Computed values

r²SCAN predicts that an O atom (bonded to 2 In and 1 Ga; 3.14 Å from the defect) at an O vacancy holding two H (charge 0; as two H on metals; the missing O was bonded to 2 In and 1 Zn; nearest metals In at 2.0 Å, In at 2.4 Å, Zn at 3.2 Å, Ga at 3.3 Å and Ga at 3.6 Å) in amorphous-phase InGaZnO4 (remark: such values missed their lab check; a learned potential made the glass) has a ¹⁷O NMR quadrupolar coupling parameter C_Q of 4.34 MHz and an EFG asymmetry parameter η of 0.61.